Simulation summary

crystal, system, functional, effective mass of electrons [m₀]
2H delafossite CuGaO₂, "under biaxial strain of +1% in the (112̄0) plane, other dimensions fixed", LDA, 0.47